DFT results

formula	space group	case	functional	remark	result
Ni2AuZn	I-4m2	-	GGA-PBEsol	-	electronic DOS in a window of about ±0.2 eV centered on the Fermi energy 1.036 states/eV per atom; mean magnitude of the group velocity on the Fermi surface 2.446 10⁵ m/s
ScZn2Zr	P4/mmm	(110)-oriented surface, 6.9 Å thick layer	GGA-PBEsol	-	electronic DOS in a window of about ±0.2 eV centered on the Fermi energy 1.145 states/eV per atom
CoMoP2	P6_3/mmc	-	r²SCAN	doubtful	electronic DOS in a window of about ±0.2 eV centered on the Fermi energy 0.453 states/eV per atom
RuPdO4	Cmmm	-	GGA-PBEsol	-	electronic DOS in a window of about ±0.2 eV centered on the Fermi energy 0.628 states/eV per atom
NiS6Ti3	R-3	(11-20)-oriented surface, 8.6 Å thick layer	GGA-PBEsol	-	electronic DOS in a window of about ±0.2 eV centered on the Fermi energy 0.396 states/eV per atom
LiSe2Zr	P-3m1	-	HSE	-	electronic DOS in a window of about ±0.2 eV centered on the Fermi energy 0.347 states/eV per atom; mean magnitude of the group velocity on the Fermi surface 6.046 10⁵ m/s
Cu3SiTi2	P6_3/mmc	(10-10)-oriented surface, 8.4 Å thick layer	HSEsol	-	electronic DOS in a window of about ±0.2 eV centered on the Fermi energy 0.331 states/eV per atom; spin polarization near the Fermi level 27.31 %; maximum local spin moment 1.304 μ_B
InNbTi2	Fm-3m	(110)-oriented surface, 6.9 Å thick layer	r2SCAN+rVV10	-	electronic DOS in a window of about ±0.2 eV centered on the Fermi energy 1.384 states/eV per atom